First-principles data

- V3Rh2B4 (space group No. 71): r2SCAN meta-GGA E_f -0.66 eV per atom
- Hf3Ti12WO32 (space group No. 1): HSE06 hybrid DFT site magnetic moment (max.) 0.62 μ_B, magnetisation μ0M 0.00 T